Q: What does PBEsol give for BaIn2 in P4/nmm?
A: The frequency of the lowest Γ-point optical mode (negative values denote imaginary frequencies) is 54.42 cm⁻¹.

Task: estimate the PBE result for W3Cr3B in Fd-3m.
Answer: maximum atom-resolved spin moment 0.000 μ_B